{"compound": "a-In–Ga–Zn–O with cation ratio In:Ga:Zn = 2:1:2", "system": "O atom (bonded to 3 In; 1.64 Å from the defect) at interstitial H (charge +1; as a hydroxyl; nearest metals In at 2.6 Å, Zn at 2.7 Å, In at 2.7 Å, In at 2.7 Å and In at 2.8 Å)", "method": "r²SCAN", "remark": "not checked against measurements; a learned potential made the glass; without the cell's charged background, about 0.2 eV higher per unit of positive charge; with the core hole its sign may differ", "O 1s binding energy shift in the initial-state approximation, relative to the O mean in the pristine film [eV]": 0.45, "ΔE_B(O 1s, initial state) with respect to the same site in the defect-free cell [eV]": 0.35}
{"compound": "electron-attachment-induced cleavage of vapor-phase SiH₂ClBr into neutral SiH₂Br and the atomic chlorine anion", "method": "r2SCAN-D4//ωB97X-D3(BJ)", "remark": "not checked against measurements", "thermochemical threshold at 0 K [eV]": 0.98}
{"compound": "bare TiN(100) slab", "system": "MoF6 adsorbed on a full inhibitor layer of 3-hexyne (bound by hexyne → C6H9* + ½ H2; 2.8 per nm²), surface cell area 1.78 nm²", "method": "rev-vdW-DF2//r2SCAN+rVV10", "remark": "not checked against measurements; its electronic state is in doubt", "adsorption energy of the intact molecule, negative when bound [eV]": -2.75}
{"compound": "loss of one F atom from adsorbed WOF₃ to the W(110) surface, leaving WOF₂* and F*", "method": "harmonic transition-state theory on optB88-vdW//rev-vdW-DF2", "remark": "the same calculation in rev-vdW-DF2 missed its lab check on barriers", "base-10 logarithm of the forward reaction rate constant in s⁻¹ at 200 °C": 4.8, "base-10 logarithm of the forward reaction rate constant in s⁻¹ at 300 °C": 6.2, "base-10 logarithm of the forward reaction rate constant in s⁻¹ at 400 °C": 7.2, "log10 of the reverse rate constant in s⁻¹ at 300 °C, per site at unit coverages": 6.9}
{"compound": "pristine molybdenum (110) substrate", "system": "surface Mo atom (bonded to 10 Mo, and to C of the adsorbate; level with the adsorbate-free surface's top heavy atom) beside intact adsorbed CO, adsorption density 0.89 nm⁻²", "method": "RPBE ΔSCF on r2SCAN+rVV10 geometries", "E_B(Mo 3d5/2) (E_F = 0, calibrated to one experimental line) [eV]": 227.76, "Mo 3d5/2 binding energy shift relative to the substrate peak [eV]": -0.13}
{"compound": "surface-bound C₂H₅ on the (111) facet of nickel", "system": "supercell area of 0.85 nm²", "method": "r2SCAN+rVV10//rev-vdW-DF2", "remark": "not checked against measurements", "adlayer formation energy per adsorbate at 1.2/nm², with gaseous CH₄ and H₂ as reference states [eV]": 1.05, "adlayer formation energy per adsorbate at 2.4/nm², with gaseous CH₄ and H₂ as reference states [eV]": 1.06, "adlayer formation energy per adsorbate at 3.5/nm², with gaseous CH₄ and H₂ as reference states [eV]": 1.07, "adlayer formation energy per adsorbate at 4.7/nm², with gaseous CH₄ and H₂ as reference states [eV]": 1.06, "adlayer formation energy per adsorbate at 5.9/nm², with gaseous CH₄ and H₂ as reference states [eV]": 1.25, "adlayer formation energy per adsorbate at 7.1/nm², with gaseous CH₄ and H₂ as reference states [eV]": 1.35}
{"compound": "beta-Ga2O3", "space_group": "C2/m", "system": "Ag on Ga's site, in its lowest form at each charge", "method": "DD-r2SCAN", "remark": "the supercell may bias an open shell's anisotropy; not checked against measurements", "slope of the defect formation energy versus biaxial strain in the (001) plane (tensile positive) for charge state 0 [meV/%]": -123, "dE_f/dε (uniaxial stress ∥ [100], tensile ε > 0, q = 0) [meV/%]": -24}
{"compound": "fluorinated α-Al₂O₃ (0001) surface with an F coverage of 15.3 nm⁻²", "system": "reaction Al(OCH3)2* + F* + CH3OH(g) → Al(OCH3)3* + HF(g) at a top Al atom (originally bonded to 3 O and 3 F), 1.37 nm² supercell", "method": "r2SCAN+rVV10", "remark": "not checked against measurements; a state may be metastable", "energy change on ligand uptake [eV]": 0.49}
{"compound": "an O vacancy holding one H in amorphous In-Zn oxide (In:Zn = 2:1)", "method": "DD-PBE0", "remark": "a learned potential made the glass; not checked against measurements", "std. dev. of ΔE_r per H over sites, vacancy filled from H₂ gas, charge 0 when empty and +1 when filled, Fermi level at the conduction band minimum [eV]": 0.47, "std. dev. of ΔE_r per H over sites, vacancy filled from H₂ gas, charge +2 when empty and +1 when filled, Fermi level at the conduction band minimum [eV]": 0.51}
{"compound": "gas-phase reaction Al(CH3)3 + SiF(OSiH3)3 → Al(CH3)2F + Si(CH3)(OSiH3)3", "system": "second reactant: a molecular model of a fluoride; surface modeled: silica", "method": "PW6B95-D3(BJ)//ωB97X-D3(BJ)", "remark": "not checked against measurements", "ΔH of reaction at 298 K [kJ mol⁻¹]": -55.6}
{"compound": "c-Si", "system": "Al–Zn defect pair (Al_Si–Zn_Si), charge 0, spin 1/2, about Cs symmetry, nucleus: Si with 3 Si at 2.34 to 2.37 Å and 1 Al at 2.41 Å, 4.52 Å from the atom with the most spin, mean of 2 alike", "method": "HSE06", "remark": "the cell is far too small for this state; the isotropic part lacks core polarization", "²⁹Si isotropic hyperfine coupling constant [MHz]": -4.02, "axial component b of the ²⁹Si hyperfine tensor (A∥ = a + 2b) [MHz]": -3.49}
{"compound": "amorphous Ga-Zn mixed oxide with a molar Ga-to-Zn ratio of 5:1", "system": "Zn atom (bonded to 4 O; 3.23 Å from the defect) at an O vacancy holding one H (charge +1; as H on metal; the missing O was bonded to 3 Ga; nearest metals Ga at 1.8 Å, Ga at 2.0 Å, Ga at 2.0 Å, Zn at 3.2 Å and Ga at 3.4 Å)", "method": "r²SCAN", "remark": "such values missed their lab check; a learned potential made the glass; includes a lasting rearrangement of the glass", "C_Q(⁶⁷Zn) [MHz]": 18.3, "quadrupole asymmetry parameter η": 0.85}
{"compound": "Cu (fcc) sigma-9 (221)[1-10] symmetric tilt boundary containing Sb", "system": "most stable site, solute coverage of 1 atom per 0.77 nm²", "method": "r²SCAN", "shortest Sb-Cu distance from the solute [Å]": 2.56, "Bader charge of the antimony solute [e]": 0.07, "site volume of the Sb solute from Voronoi tessellation [Å3]": 13.7}
{"compound": "gas-phase dissociation HfF3(NMe2) → HfF2(NMe2) + F", "method": "B2GP-PLYP-D3(BJ)//ωB97X-D3(BJ)", "remark": "not checked against measurements", "energy required to break the bond at T = 0 K [eV]": 6.87}
{"compound": "NbBe₃", "space_group": "R-3m, no. 166", "system": "r2SCAN lattice parameters and atomic positions", "method": "LAK", "average Fermi velocity [×10⁵ m/s]": 4.49}
{"compound": "amorphous MoO3 with 4.1 OH per nm² (a model of molybdenum's native oxide), carrying the product of Mo(CO)6 → Mo(CO)5* + CO", "system": "reaction Mo(CO)5* + H2 → Mo(CO)4(H2)* + CO, 1.46 nm² cell", "method": "optB88-vdW//r2SCAN+rVV10", "remark": "not checked against measurements; from a constrained structure, not a true saddle; one patch of a glass that a learned potential made; the precursor's own reaction is doubtful", "energy barrier with respect to the adsorbed state [eV]": 1.36, "TS energy relative to separated reactants [eV]": 1.21}
{"compound": "wurtzite GaN with Sc on 25% of the cation sites", "system": "(0001) film at -3% biaxial strain, one quasi-random Ga36Sc12N48 cell, single domain", "method": "r2SCAN+rVV10", "remark": "this method missed its lab check", "d33,f (clamped film, out-of-plane) [pm/V]": 2.12}
{"compound": "the aqueous cleavage of the Ge-Si bond of Ge(SiH3)(OH)2-SiH3 (a cluster model of SiGe) by H2F3⁻", "system": "3 further explicit waters, etchant at 1 mol/L, direct path with no adduct", "method": "ωB97M-V/C-PCM//B3LYP-D4", "remark": "this method missed its lab check; ωB97M-V's barriers for Ge and SiGe are far above those from measured etch rates", "overall free-energy barrier ΔG‡ (25 °C, largest climb from the reactants or any earlier minimum) [kJ mol⁻¹]": 142.5, "log10 of the per-bond transition state theory rate in s⁻¹ at 25 °C in 1 M etchant": -12.2}
{"compound": "the gas-phase reaction Ga(MeCp) → Ga + MeCp", "method": "PBE0-D3(BJ)", "remark": "not checked against measurements", "bond-breaking enthalpy at 298 K [kJ mol⁻¹]": 335.7, "ΔrS(298 K, 1 bar) [J/(mol K)]": 139}
{"compound": "W at the Ru(0001)/bcc Ta(110) coincidence interface", "system": "1 solute per 0.76 nm², 6:5 surface unit cell match, twist angle 19.5°, Ta strain 0.2% and -1.8%", "method": "RPBE", "remark": "the same calculation in r2SCAN missed its lab check; an idealized interface, with no sites tried inside the Ta; the conductor would break within itself first", "ΔW_sep per solute atom (Rice-Wang), solute on the Ta fracture surface, negative for embrittlement [eV]": 2.02}
{"compound": "Si₀.₅Ge₀.₅(100)-2×1 surface with one hydrogen atom bonded to each end of every dimer", "system": "reaction PCl3 → PCl2* + Cl* (opening one of the surface's Si-Ge bonds), surface cell area 1.22 nm²", "method": "optB88-vdW//r2SCAN+rVV10", "remark": "not checked against measurements; one random arrangement of the alloy", "reaction energy from the separated reactants to the adsorbed products, with the surface annealed [eV]": -1.05}
{"compound": "polar o-ZrO₂ co-doped on the cation sublattice with In (3.12%) and Nb (3.12%)", "system": "fully relaxed, one Zr₃₀InNbO₆₄ SQS, uniform switching through the tetragonal P4_2/nmc structure", "method": "LDA", "remark": "not checked against measurements", "switching barrier E_b [meV per formula unit]": 37.8, "total energy change on polarization reversal with the dopant configuration frozen [meV per formula unit]": -0.6, "spontaneous polarization P_s (half the switched charge along c) [μC/cm²]": 56.4}
{"compound": "ZnO with 33.3% cation-site Be doping in the layered-hexagonal (h-BN-type) phase, layers held planar", "system": "relaxed lattice parameters and positions (zero stress), one Zn₃₂Be₁₆O₄₈ SQS, no configurational averaging", "method": "r2SCAN+rVV10", "volume per cation site [Å3]": 20.10, "c/a axial ratio": 1.488}
{"compound": "clean SrO-terminated (001) surface of tetragonal SrTiO₃", "system": "etch step CH2F2(g) → CH2F (on 1 O and 1 Sr) + F (on 2 Sr) (CH2F2 breaking its C-F bond), 1.21 nm² supercell", "method": "transition-state theory on HSE06-D3(BJ)//r2SCAN+rVV10", "remark": "not checked against measurements", "common logarithm of the reaction frequency per free site in s⁻¹ at 25 °C, gas supplied at 1 Torr": -25.9, "common logarithm of the reaction frequency per free site in s⁻¹ at 250 °C, gas supplied at 1 Torr": -14.0, "common logarithm of the reaction frequency per free site in s⁻¹ at 600 °C, gas supplied at 1 Torr": -7.4, "log10 of the rate constant (s⁻¹) from the adsorbed state at 25 °C": -23.4, "log10 of the rate constant (s⁻¹) from the adsorbed state at 250 °C": -8.1, "log10 of the rate constant (s⁻¹) from the adsorbed state at 600 °C": 0.2}
{"compound": "isolated neutral Li–Cd diatomic system", "system": "lowest state found, a positive value means Cd is the positive end of the dipole", "method": "scalar-relativistic r2SCAN", "dipole moment at a separation of 0.8 Å [D]": -4.03, "dipole moment at a separation of 0.9 Å [D]": -3.51, "dipole moment at a separation of 1 Å [D]": -2.98, "dipole moment at a separation of 1.1 Å [D]": -2.70, "dipole moment at a separation of 1.2 Å [D]": -2.56, "dipole moment at a separation of 1.3 Å [D]": -2.49}
{"compound": "P63mc GaN containing 1.2×10²¹ cm⁻³ of Mg_Ga substitutional defects (2.78% of Ga sites)", "system": "neutral dopants in a periodic supercell, undoped r2SCAN lattice parameters, without SOC", "method": "r²SCAN", "remark": "the same calculation in HSE06 missed its lab check", "rigid-band blue shift of the absorption edge of the undoped host at the same hole density [eV]": 0.284, "plasma effective mass of holes (undoped host, rigid bands, same carrier density) [m₀]": 1.45, "unscreened Drude plasma frequency of the pure host with equivalent rigid-band hole doping [eV]": 1.08}
{"compound": "the gas-phase reaction BH2(iPr) → BH3 + propene", "method": "CCSD(T)//PBE0-D3(BJ)", "remark": "the same calculation in ωB97M-V missed its lab check; the saddle lies below the separated products", "ΔH‡ (298 K), one step [kJ mol⁻¹]": 80.4}
{"compound": "CuAl2", "space_group": "I4/mcm", "system": "Ti-O pair (Ti on Al's site and interstitial O), θ phase structure, 96-site supercell, 3.68 Å apart, sharing 1 host neighbour, O beside 4 Al", "method": "r²SCAN", "nearest O–Al separation [Å]": 1.91}
{"compound": "a-InGaZnO₄ (low density, 5.53 g/cc)", "system": "O atom (bonded to 1 In, 1 Ga and 1 Zn at 1.85 to 2.13 Å), defect-free, melt-quenched sample 1", "method": "r2SCAN with semicore states", "remark": "such values missed their lab check; a learned potential made the glass", "NQCC C_Q for ¹⁷O [MHz]": 4.61}
{"compound": "aqueous oxidation of the Si-H bond of Si-H at a corner of a ten-atom cage cut from silicon and capped with H, as on a (111) face (a cluster model of silicon) by H2O2", "system": "with 3 extra water molecules treated explicitly, 1 mol L⁻¹ etchant, oxidation via a multistep mechanism", "method": "ωB97M-V/SMD//B3LYP-D4", "remark": "this method missed its lab check", "overall free-energy barrier ΔG‡ (25 °C, largest climb from the reactants or any earlier minimum) [kJ mol⁻¹]": 145.6, "log10 of the per-bond transition state theory rate in s⁻¹ at 25 °C in 1 M etchant": -12.7, "log_10 of the per-bond second-order Eyring rate constant (M⁻¹ s⁻¹) at 25 °C in the dilute limit": -12.7}
{"compound": "gas-phase dissociative ionization e⁻ + SiMe2(OSiMe3)2 → (CH3)2SiOSi(CH3)2OSi(CH3)3 + CH3⁺ + 2 e⁻", "system": "parent molecule: octamethyltrisiloxane", "method": "r2SCAN-D4//ωB97X-D3(BJ)", "remark": "not checked against measurements", "thermochemical threshold at 0 K [eV]": 13.83}
{"compound": "4H-SiC", "system": "O interstitial, 4H polytype, charge +1, spin 1/2, about Cs symmetry, nucleus: Si with 1 O at 1.76 Å and 3 C at 1.83 to 1.86 Å, 2.55 Å from the atom with the most spin, mean of 2 alike", "method": "HSE06", "remark": "the isotropic part lacks core polarization", "²⁹Si isotropic hyperfine coupling constant [MHz]": -22.5, "axial component b of the ²⁹Si hyperfine tensor (A∥ = a + 2b) [MHz]": -1.75}